{"compound": "cyclo[C(C(C)(CH3))CHCC(CH2)CHCH](ads) → cyclo[C(C(C)(CH3))CCC(CH2)CHCH](ads) + H(ads) on Ru(0001)", "method": "r²SCAN+rVV10//rev-vdW-DF2", "remark": "not checked against measurements", "reaction energy for separately adsorbed reactants and products [eV]": 0.34}
{"compound": "formation of cyclo[CH2CH2CH2CH2CH2CH2CH2CH]* and H* from cyclo[CH2CH2CH2CH2CH2CH2CH2CH2]* on the Ir(111) facet", "method": "rev-vdW-DF2", "remark": "not checked against measurements", "reaction energy for separately adsorbed reactants and products [eV]": -0.05}